DFT results

a-HfO₂ with an OH site density of 6.7 sites/nm², reaction O-H* + WF6 → O-WF5* + HF, 1.19 nm² supercell, gas pressure 10 Pa / transition-state theory on optB88-vdW//r2SCAN+rVV10 (remark: r2SCAN+rVV10 missed its lab check on sticking probabilities; a higher saddle may lie on the way; a lower path may exist; one patch of a glass that a learned potential made) / log10 of the reverse rate constant in s⁻¹ (250 °C): 7.3 / log10 of the reaction probability per collision (250 °C): 0.0